First-principles data

## Bi3SbSn4O14 in R-3m
BLYP results
remark: doubtful
mean electron effective mass: 0.42 m_e

## B2AsN in Cm
AM05 results
mean electronic relative permittivity: 8.446
long-wavelength refractive index (mean over directions): 2.906

## NiSnBr6 in R3, atomically thin sheet, 1 ML
rev-vdW-DF2 results
ionization energy: 6.53 eV

## Fe3Sn, thin (0001)-oriented layer, thickness ≈ 8 Å
PW91 results
theoretical band gap: 0.00 eV

## HfZrCN in R-3m, neutral C-on-N antisite (C_N) (next to 6 Hf), pure-element reservoirs, 32-atom supercell
PET-MAD-S 1.6 (machine-learned potential) results
formation energy: 1.78 eV

## titanium arsenide (TiAs) in P6_3/mmc, (11-20) slab, film thickness 7.3 Å
PBE results
mean distance to the nearest neighbour: 2.501 Å
distance between the film's outermost nuclei: 6.057 Å
shortest distance between two atoms: 2.454 Å

## In3GaSe4 in Pm
PBE+D3 results
hole mass (harmonic mean over directions): 0.115 m_e

## MgCdAl3InS8 in R3m
PET-OMAD-S (machine-learned potential) results
volume: 19.8 Å³/atom

## Cu3SbSe4 in I-42m, neutral Sb-on-Cu antisite (site 1 of 2), 32-atom cell, from the pure elements
MACE-MPA-0 (machine-learned potential) results
formation energy: 1.03 eV

## Nb2As3P in Cm
PET-OMAD-S (machine-learned potential) results
volume: 17.3 Å³/atom

## tin dioxide (SnO2) in P3_221, (0001) slab, film thickness 10.6 Å
PBEsol results
theoretical smallest direct gap: 1.746 eV
lab value: bulk SnO2 (P42/mnm): band gap = 3.6 eV (bulk)

## platinum ditelluride (PtTe2) in P-3m1, substitutional As on the Te site (As_Te), substituted fraction x = 1/18
r2SCAN+D3(BJ) results
substitution energy: 0.23 eV